| Crystal | Space group | System | Method | Minimum N–Te interatomic distance in charge state 0 [Å] | Minimum N–Mg interatomic distance in charge state -1 [Å] | Minimum N–Mg interatomic distance in charge state -3 [Å] |
|---|---|---|---|---|---|---|
| Mg3CdTe4 | P-43m | interstitial N, an ordered alloy | r2SCAN+rVV10 | 2.01 | 2.02 | 1.97 |